With DFT (PBEsol), we obtain for O diffusion in bulk W (remark: the same calculation in r2SCAN missed its lab check) a migration barrier of the interstitial O of 0.20 eV.
Calculations on O diffusion along the coincidence interface of Ir(111) with N-terminated TiN(111) (matched at 16:13 surface cells, rotated by 13.9°, TiN strained by 0.8% and 0.8%) with RPBE (remark: the same calculation in r2SCAN missed its lab check; an idealized interface; metastable, as the host can rebuild around the defect; some host atoms leave their sites in the lowest form) yield a migration barrier of the interstitial O (along [-101]) of 1.55 eV and a migration barrier of the interstitial O (along [1-21]) of 1.55 eV.